DFT results

| crystal | symmetry | system | functional | remark | result |
|---|---|---|---|---|---|
| antipolar o-ZrO2 (Pbca) with 3.12% Mg cation substitution compensated by 1.56% vacancies on the O sublattice | - | -3% biaxial strain relative to the polar phase's (111) plane, lowest-energy orientation for this phase, one Zr31MgO63 SQS cell | HSE06 on r²SCAN+rVV10 geometries | not checked against measurements | energy above the polar Pca2_1 film -15.1 meV per formula unit |
| 4H-SiC | P63mc | vacancy of Si, on the quasi-cubic site of Si, net spin 2 μB at charge -2 and 1 μB at charge -3 | r2SCAN meta-GGA | this method missed its lab check | triple acceptor level (2−/3−) above E_v 2.34 eV; triple acceptor level (2−/3−) below E_c 0.27 eV |